Computed values

Within transition-state theory on r2SCAN+rVV10, the reaction O-H* + SiH(NMe2)3 → O-SiH(NMe2)2* + HNMe2 (SiH(NMe2)3 = tris(dimethylamino)silane) on amorphous SiO₂ surface bearing 4.1 OH groups per nm² (supercell area 1.45 nm², p_gas = 10 Pa) (remark: this method missed its lab check on sticking probabilities; one patch of a glass that a learned potential made; the slab has a lower form) is found to have an Arrhenius activation energy of the reaction from the adsorbed state at 250 °C of 0.67 eV, a log₁₀ of the Arrhenius prefactor for the surface reaction starting from the adsorbed state, in s⁻¹, at 250 °C of 12.4, a common logarithm of the forward reaction rate coefficient (per second, from the adsorbed state) at 250 °C of 5.9, a log10(k_rev/s⁻¹) at 250 °C of 3.6 and a base-10 logarithm of the reactive sticking coefficient, 250 °C of -2.8.